Computed values

* BaSrMn2O6 (P-6m2): LDA (remark: not the ground state; doubtful: it includes the strain energy of another functional's geometry) heat of formation -2.71 eV atom⁻¹